Crystal, Symmetry, System, Functional, Remark, Resonant phonon-scattering frequency [THz]
InP, -, "substitutional bismuth on the phosphorus site, neutral", r²SCAN + T-matrix, not checked against measurements, 1.2
GaAs, -, "substitutional barium on the gallium site, charge -1, Ba relaxed off the site", r²SCAN + T-matrix, "not checked against measurements; the defect's scattering is probably a little low; a weak resonance can come from the cell's size; rough, as an atom is too loosely held to be harmonic", 0.66
Si, -, "interstitial titanium atom, charge +1, 3 unpaired electrons", r²SCAN + T-matrix, not checked against measurements; leaves out scattering by the defect's spin or reorientation, 7.2
AlN, -, "aluminum vacancies, charge -3", HSE06 (partly with r²SCAN force constants) + T-matrix, not checked against measurements; the defect's scattering is probably a little low; a weak resonance can come from the cell's size; a lower structure may have been missed; this charge state may not be the stable one, 3.6
β-SiC, -, "carbon vacancies, charge +2", HSE06 (partly with r²SCAN force constants) + T-matrix, "not checked against measurements; the defect's scattering is probably a little low; a weak resonance can come from the cell's size; from a small supercell, whose images affect the defect strongly; a lower structure may have been missed; this charge state may not be the stable one", 5.6
AlSb, -, "substitutional zinc on the aluminum site, charge -1", r²SCAN + T-matrix, not checked against measurements; the defect's scattering is probably a little low; a weak resonance can come from the cell's size, 1.6
ZnO, -, "interstitial copper atom, charge +1", PBEsol (partly with r²SCAN force constants) + T-matrix, not checked against measurements; the defect's scattering is probably a little low; a weak resonance can come from the cell's size, 1.6
rhombohedral ZnInGaO₄, "R3m, #160", "substitutional niobium on the indium site, ordered model, charge +2", r²SCAN + T-matrix, "not checked against measurements; the defect's scattering is probably a little low; a weak resonance can come from the cell's size; the change in the bonds probably reaches beyond the atoms calculated; the real, disordered material conducts heat much less well", 2.0
GaN, -, "substitutional silver on the gallium site, charge -2", PBEsol (partly with r²SCAN force constants) + T-matrix, not checked against measurements; the defect's scattering is probably a little low; a weak resonance can come from the cell's size, 2.0
cubic BAs, "F4̄3m, #216", "interstitial zinc atom, charge +2", HSE06 (partly with r²SCAN force constants) + T-matrix, not checked against measurements, 3.7
c-BP, -, "substitutional chromium on the boron site, neutral, 3 unpaired electrons", HSE06 (partly with r²SCAN force constants) + T-matrix, "not checked against measurements; leaves out scattering by the defect's spin or reorientation; rough, as its electronic state depends on the k-points; rough, as an atom is too loosely held to be harmonic", 1.0
BN, F-43m, "Cl on N's site, charge +1, 1 unpaired electron", PBEsol (partly with r²SCAN force constants) + T-matrix, "not checked against measurements; the defect's scattering is probably a little low; a weak resonance can come from the cell's size; leaves out scattering by the defect's spin or reorientation; rough, as a distortion around the defect is nearly unstable; rough, as it relaxed to another structure than r2SCAN's; that move may be an artifact of one k-point", 4.3
InAs, -, "substitutional nitrogen on the arsenic site, neutral", r²SCAN + T-matrix, not checked against measurements; the host's gap nearly or wholly closes in this functional, 2.5
Ge, -, "interstitial hydrogen atom, charge +1", HSE06 (partly with r²SCAN force constants) + T-matrix, "not checked against measurements; rough, as an atom is too loosely held to be harmonic", 1.9
zinc-blende GaSb, F-43m, "H on Sb's site, charge -2, H relaxed off the site, like an interstitial beside a vacancy", HSE06 (partly with r²SCAN force constants) + T-matrix, "not checked against measurements; the defect's scattering is probably a little low; a weak resonance can come from the cell's size; from a small supercell, whose images affect the defect strongly; rough, as an atom is too loosely held to be harmonic", 1.1
cubic diamond (C), -, "substitutional lithium dopant, neutral, 3 unpaired electrons", r²SCAN + T-matrix, "not checked against measurements; leaves out scattering by the defect's spin or reorientation; rough, as an atom is too loosely held to be harmonic", 3.0
zinc-blende GeSi, -, "interstitial copper atom, ordered model, charge +1", PBEsol (partly with r²SCAN force constants) + T-matrix, "not checked against measurements; the real, disordered material conducts heat much less well", 1.6
beta-Si3N4, P63/m, "H on N's site, 2c (on the threefold axis) N site, charge +2", HSE06 (partly with r²SCAN force constants) + T-matrix, "not checked against measurements; the defect's scattering is probably a little low; a weak resonance can come from the cell's size; this method makes the pure crystal's conductivity far too high; rough, as a distortion around the defect is nearly unstable", 3.7
MgO, -, "substitutional niobium on the magnesium site, charge +3", HSE06 (partly with r²SCAN force constants) + T-matrix, not checked against measurements; the defect's scattering is probably a little low; a weak resonance can come from the cell's size, 4.7
α-Al₂O₃, "R3̄c, #167", "interstitial copper atom, charge +1", PBEsol (partly with r²SCAN force constants) + T-matrix, "not checked against measurements; the defect's scattering is probably a little low; a weak resonance can come from the cell's size; rough, as an atom is too loosely held to be harmonic", 0.77
alpha-Ga₂O₃, "R3̄c, #167", "oxygen vacancies, neutral", r²SCAN + T-matrix, not checked against measurements; the change in the bonds probably reaches beyond the atoms calculated; a lower structure may have been missed; this charge state may not be the stable one, 1.4
wurtzite BeO, -, "substitutional hafnium on the beryllium site, charge +2", PBEsol (partly with r²SCAN force constants) + T-matrix, "not checked against measurements; the defect's scattering is probably a little low; a weak resonance can come from the cell's size; rough, as a distortion around the defect is nearly unstable", 2.5
tetragonal rutile SnO₂, -, "substitutional hafnium on the tin site, neutral", PBEsol (partly with r²SCAN force constants) + T-matrix, not checked against measurements, 2.2